Computed values

Formula, Space group, System, Functional, Mean distance to the nearest neighbour [Å], Shortest distance from Sb to its first shell of neighbours [Å], Longest distance from Sb to its first shell of neighbours [Å]
In5As4Sb, I-4m2, +0.75% shear strain between [100] and [001], PBEsol, 2.659, 2.773, 2.780